the gas-phase protolysis CoCp2 + N2H4 → Co(NH2NH)Cp + CpH
functional: r2SCAN-D4//ωB97X-D3(BJ)
remark: the same calculation in ωB97M-V missed its lab check on transition metals' reaction enthalpies
298 K reaction enthalpy: 98.3 kJ mol⁻¹

gas-phase reaction BHBr2 → BHBr + Br
functional: RPBE//PBE0-D3(BJ)
remark: not checked against measurements
ΔH_298K of reaction: 400.5 kJ mol⁻¹

reaction Nb(CH3)3Cl2(g) + SiH4(g) → Nb(SiH3)(CH3)3Cl(g) + HCl(g)
functional: r2SCAN-D4//ωB97X-D3(BJ)
remark: not checked against measurements
298 K reaction enthalpy: 166.3 kJ mol⁻¹

the gas-phase reaction MoHF4 → MoF3 + HF
functional: ωB97M-V//PBE0-D3(BJ)
remark: not checked against measurements
ΔH_298K for the reaction: 50.6 kJ mol⁻¹
ΔG_rxn at 298 K and 1 bar: 7 kJ mol⁻¹
ΔG_rxn at 500 K and 1 bar: -23 kJ mol⁻¹
ΔG_rxn at 700 K and 1 bar: -52 kJ mol⁻¹

the gas-phase ligand exchange Ni(CH2CHCH2)2 + Si2H6 → NiH(CH2CHCH2) + CH2CHCH2SiH2SiH3
functional: r2SCAN-D4//ωB97X-D3(BJ)
remark: not checked against measurements
298 K reaction enthalpy: 162.1 kJ mol⁻¹

gas-phase reaction Ir(hfac)(CO)2 → Ir(hfac)(CO) + CO, hfac: hexafluoroacetylacetonate
functional: rev-vdW-DF2//PBE0-D3(BJ)
remark: not checked against measurements
ΔH_298K of reaction: 294.2 kJ mol⁻¹

gas-phase reaction Sc(OtBu)3 + H2O → Sc(OH)(OtBu)2 + tBuOH
functional: CCSD(T)//PBE0-D3(BJ)
remark: not checked against measurements
ΔH_298K for the reaction: 15.3 kJ mol⁻¹

the gas-phase reaction Mo(N(CH3)2)4 → MoH(N(CH3)2)3 + CH3NCH2
functional: ωB97M(2)//PBE0-D3(BJ)
remark: not checked against measurements; a ground state's spin is unsure
ΔH_298K of reaction: 197.4 kJ mol⁻¹